crystal & space group & theory & reciprocal of the direction-averaged inverse hole effective mass [m₀] & Voigt–Reuss–Hill shear modulus [GPa] & polycrystalline Young's modulus (Hill) [GPa] & elastic stiffness coefficient c11 [GPa] & elastic stiffness coefficient c12 [GPa] \\
\hline
BaPdH6 & R-3m, no. 166 & PBEsol+SOC & 0.465 & 19.24 & 48.35 & 64.79 & 16.80 \\